DFT results

- orthorhombic BaAg<sub>2</sub>SiSe<sub>2</sub>Te<sub>2</sub> (Fmm2, orthorhombic), ε_[001] = +1%, uniaxial: DFT-r2SCAN volume 29.4 Å³ per atom
- cubic Ti<sub>5</sub>Ru<sub>3</sub> (Im-3m, cubic): DFT-HSE06 magnetic moment 0.39 μB per atom
- Ta3TiC2Ge2 (P3m1): DFT-PBEsol formation energy -0.66 eV per atom
- rhombohedral KHCl<sub>2</sub> (R-3m, rhombohedral), with the lattice vectors of KHBr<sub>2</sub>: DFT-HSE06 elastic constant C33 14.63 GPa, elastic constant C44 2.14 GPa, Poisson's ratio (Hill average) 0.199, longitudinal speed of sound in a polycrystal 2.425 km/s, transverse speed of sound in a polycrystal 1.486 km/s, elastic Debye temperature 146.0 K